r²SCAN+rVV10 predicts that C20H14O4 (P-1, triclinic) has a Bader volume averaged over C sites of 9.5 Å^3, a Bader volume averaged over H sites of 6.5 Å^3 and a Bader volume averaged over O sites of 16.4 Å^3.